DFT results

According to HSE06 (relaxed in HSE06), an interstitial N2 molecule in amorphous InGaZnO4 (cooled at 3 K/ps) (at a site beside a void where it rests at charge 0 as an N2 molecule, with N bonded to no metal, and N bonded to no metal, Fermi level at the conduction band minimum, against N2 gas) (remark: a learned potential made the glass; not checked against measurements; without dispersion; one site in one model) has a ΔE_f (charge 0) of 1.41 eV. According to HSE06, the F dopant at the O site of amorphous In-Ga-O with cation ratio In:Ga = 3:1 (at an O site originally bonded to Ga at 1.95 Å, In at 2.14 Å, In at 2.26 Å, In at 2.45 Å, Fermi level at the conduction band minimum, against ½F2 and ½O2) (remark: a learned potential made the glass; not checked against measurements; one site in one model) has a ΔE_f (charge +1) of -1.13 eV. According to RPBE//rev-vdW-DF2, adsorbed Ru(PF2)2(PF3)2 on Ru(0001) (remark: the same calculation in rev-vdW-DF2 missed its lab check) has a formation energy referenced to solid Ru and gas-phase HF, PH3 and H2 of -6.99 eV. According to r²SCAN, N occupying the oxygen site in amorphous 4:1:1 In-Ga-Zn oxide (at an O site originally bonded to In at 2.08 Å, In at 2.12 Å, In at 2.13 Å, Fermi level at the conduction band minimum, against ½N2 and ½O2) (remark: a learned potential made the glass; not checked against measurements, and a related check on crystals missed; one site in one model; in a larger cell the conduction band may take its electrons) has a ΔE_f (charge -1) of 4.98 eV. According to optB86b-vdW on r2SCAN geometries, a neutral vacant Ta site (Va_Ta) in hexagonal tantalum mononitride (space group P-62m) (rich limits set by the pure elements or spontaneous vacancies, ignoring other compounds) (remark: not checked against measurements) has an E_f (Ta-rich) of 2.82 eV and an E_f (N-rich) of 0.14 eV. According to r2SCAN+rVV10//rev-vdW-DF2, CH3N(C)CH2 adsorbed on Mo(110) (remark: the same calculation in rev-vdW-DF2 missed its lab check) has an energy of formation from CH4(g), NH3(g) and H2(g) of 2.59 eV. At the optB88-vdW//rev-vdW-DF2 level, atomic B surface species on the Si-terminated (10-12) face of NbSi2 (remark: the same calculation in rev-vdW-DF2 missed its lab check) shows a formation energy relative to BH3(g) and H2(g) of -1.04 eV. According to HSE06 (relaxed in HSE06), the F dopant at the O site of amorphous In-Ga-O with cation ratio In:Ga = 2:1 (at an O site originally bonded to In at 2.16 Å, In at 2.17 Å, In at 2.25 Å, In at 2.30 Å, Fermi level at the conduction band minimum, against ½F2 and ½O2) (remark: a learned potential made the glass; not checked against measurements; one site in one model; may include the glass's own relaxation; includes a lasting rearrangement of the glass) has a ΔE_f (charge -1) of 1.40 eV.